crystal & space group & case & method & net magnetic moment μ [μB per atom] \\
\hline
Cl6 Fe1 V1 & - & nanosheet, keeping the VFeBr$_{6}$ lattice & DFT-PBEsol & 0.4 \\
Bi2 Cd1 Mn1 & P4/nmm & - & DFT-PBE & 0.0 \\